amorphous oxide with a metal composition of In:Ga:Zn = 1:3:6, H atom (neighbours Zn at 1.69 Å (which has 3 O), Zn at 1.72 Å (2 O); nearest O at 2.60 and 2.63 Å) at an O vacancy holding one H (charge -1; as H on metal; the missing O was bonded to 1 Ga and 3 Zn; nearest metals Zn at 1.5 Å, Ga at 1.7 Å, Zn at 2.0 Å, Zn at 2.3 Å and Ga at 3.5 Å); LAK on r2SCAN geometries (remark: such values missed their lab check, which had only other elements; a learned potential made the glass; metals trap two of the electrons, and in HSE06 such forms are almost never as stable as charge +1); ²H quadrupole coupling constant C_Q 0.054 MHz; electric field gradient asymmetry parameter 0.33
SiH3CH3* → SiH2CH3* + H* on Br-precovered, Si-terminated tetragonal WSi2(112) (6.4 Br/nm²), simulation cell of 1.24 nm² in the surface plane; harmonic transition-state theory on rev-vdW-DF2 (remark: this method missed its lab check on clean surfaces' barriers; the layer has a lower arrangement that the search missed; the surface itself rearranges); log₁₀ of the reaction probability per gas-surface collision at 300 °C, without blocking by the layer -9.7
a-Hf2Si2O5N2, reaction Hf-O + H2 → Hf-H + H-O of one molecule with one Hf-O bond, at one 2.33 Å bond picked as typical, with the attacked Hf bonded to 5 O and 2 N, and the leaving O to 1 Si and 2 Hf at angles of 87° and 108° to the bond, at the transition state; r2SCAN+rVV10 (remark: a learned potential made the glass; the attacked bond doesn't fully break); QTAIM charge of the attacked Hf center 2.49 e; net Bader charge on the departing O -1.44 e; Bader effective charge of the attacking H atom from the molecule -0.49 e; Bader charge on the transferred H atom 0.53 e
amorphous In-Zn-O with In:Zn = 1:3, Zn atom (neighbours O at 1.94, 1.98 and 2.00 Å; H at 1.64 Å; nearest metal Zn at 2.74 Å; 1.64 Å from the defect) at an O vacancy holding one H (charge -1; as H on metal; the missing O was bonded to 2 In and 2 Zn; nearest metals Zn at 1.9 Å, In at 1.9 Å, Zn at 2.1 Å, In at 2.4 Å and Zn at 2.7 Å); r2SCAN (remark: such values missed their lab check; a learned potential made the glass; it may ionize in a larger cell; metals trap two of the electrons, and in HSE06 such forms are almost never as stable as charge +1); ⁶⁷Zn quadrupolar coupling constant C_Q -11.4 MHz; electric field gradient asymmetry parameter 0.39
amorphous In-Ga-Zn oxide (In:Ga:Zn = 3:2:1), In atom (bonded to 5 O; 3.34 Å from the defect) at an O vacancy with two H 2.1 and 4.1 Å away (charge +2; as one H on metal and a hydroxyl; the missing O was bonded to 1 In and 2 Ga; the metals nearest to the vacant site are Ga at 2.4 Å, In at 2.5 Å, Ga at 2.6 Å, In at 3.2 Å and In at 3.3 Å); LAK on r2SCAN geometries (remark: such values missed their lab check, which had only other elements; a learned potential made the glass); indium-115 quadrupolar coupling C_Q -202 MHz
Si0.5Ge0.5(100) with OH bonded to each dimer's Si and H bonded to its Ge, alternating from side to side along the dimer row, band of the symmetric Si-C stretch of CH3 bonded to Si (mixed with the symmetric Si-O stretch of O bonded to two Si; the lower in wavenumber of 2 such; one mode per cell) at the reacting site after the step O-H* + SiMe3(NMe2) → O-SiMe3* + HNMe2, lateral cell size 1.2 nm²; r2SCAN+rVV10 (remark: one random arrangement of the alloy; the product may have lower forms); average length of the stretching bonds 1.863 Å; bond-parallel Cartesian force constant k∥ between the two bonded atoms 14.8 eV/Å²; weight of the assigned motion in the band 36 %
rutile TiO2 (P42/mnm), Tc on Ti's site, charge -1, spin 1, about D2h symmetry, nucleus: Tc with 6 O at 2.00 to 2.05 Å, part of the defect and with the most spin; DD-PBE0 on HSE06 geometries; atomic spin population (Voronoi partitioning) 1.631 electrons
ordered Hf0.5Zr0.5O2 (No. 2), Zn at the Hf position, alloy with an ordered atomic arrangement; r2SCAN; number of unpaired electrons in the 0 charge state 0.0; number of unpaired electrons in the -1 charge state 1; number of unpaired electrons in the -2 charge state 0.0